## Mo(110), with half a layer of O in threefold hollows (2×1), surface Mo atom (bonded to H, O and 10 Mo; 1.1 Å below the adsorbate-free surface's top heavy atom) beside the adsorbed product of the step NH3 → NH2* + H* (NH3 dissociates at a bond to H), coverage 0.89 per nm²
r²SCAN+rVV10 results
remark: the product may have lower forms
bond distance R(Mo–H): 1.87 Å
bond distance R(Mo–O): 2.04 Å
minimum bond distance r_min(Mo–Mo): 2.64 Å
length of the longest molybdenum–molybdenum bond: 3.21 Å